Computed values

Calculations on Na7O6Ta (No. 146) with r²SCAN+D3(BJ)-ATM yield an average volume per atom of 12.8 Å3/atom.